DFT results

Crystal & Space group & Theory & Result & experiment \\
\hline
Bi2SnFr2 & No. 66 & r²SCAN+rVV10 & mass density 6.92 g/cm3; signed distance to the hull of all other phases (positive above) 40 meV/atom & - \\
TiLi2S3 & No. 12 & r²SCAN+D4 & mass density 2.70 g/cm3; signed distance to the hull of all other phases (positive above) -40 meV/atom & - \\
lithium metatitanate & No. 44 & r2SCAN meta-GGA & mass density 3.51 g/cm3; signed distance to the hull of all other phases (positive above) 10 meV/atom & Li2TiO3 (β, C2/c): density = 3.413 g/cm³ (ceramic, biphasic sample, nominal 20 mol% Li2TiO3 in Li4SiO4, XRD Rietveld refinement) \\
Rb2GeCl6 & No. 225 & r²SCAN+rVV10 & mass density 3.20 g/cm3; signed distance to the hull of all other phases (positive above) -52 meV/atom; cohesion energy 3.22 eV atom⁻¹ & - \\
BiBaO2Cl & No. 63 & r²SCAN+rVV10 & mass density 6.39 g/cm3; signed distance to the hull of all other phases (positive above) -62 meV/atom; cohesion energy 4.66 eV atom⁻¹ & - \\
TaNaTe2 & No. 194 & r²SCAN+rVV10 & mass density 7.68 g/cm3; cohesion energy 4.25 eV atom⁻¹ & - \\
YAs2O4Cl & P2/c & r²SCAN+D4 & mass density 4.78 g/cm3; signed distance to the hull of all other phases (positive above) 7 meV/atom & - \\
RhAsS & No. 198 & r²SCAN+rVV10 & mass density 7.18 g/cm3; signed distance to the hull of all other phases (positive above) 7 meV/atom; cohesion energy 4.75 eV atom⁻¹ & RhAsS (pyrite type, Pa-3): density = 7.22 g/cm³ (298 K, X-ray density) \\